First-principles data

Formula & Case & Method & Remark & Minimum Zr–N bond length [Å] & Largest bond length d(Zr–N) [Å] & Shortest Zr–N bond length to the surface [Å] & Longest Zr–N bond length to the surface [Å] & Perpendicular height above the outermost heavy atom of the adsorbate-free substrate [Å] \\
\hline
clean (0001) surface of β-Si$_3$N$_4$ & Zr atom (bonded to 4 N, and to 3 N of the surface) of intact adsorbed Zr(NEtMe)4, surface coverage 0.67 nm⁻² & r2SCAN+rVV10 & the surface is metastable, as it has a lower form; partly dissociated, with a bond stretched by over 18% & 2.13 & 2.52 & 2.34 & 2.42 & 1.1 \\